Calculated properties

tetragonal intermetallic MgNb4Rh5 (space group P4/mmm) by DFT (r2SCAN) -> Nb 4d contribution to N(EF) in states per eV per Nb atom 1.10, Rh 4d contribution to N(EF) in states per eV per Rh atom 0.48
monoclinic Zr6As2O (space group C2/m) by DFT (r2SCAN) -> Zr 4d contribution to N(EF) in states per eV per Zr atom 0.72, As 4s contribution to N(EF) in states per eV per As atom 0.011, As 4p contribution to N(EF) in states per eV per As atom 0.061, O 2p contribution to N(EF) in states per eV per O atom 0.065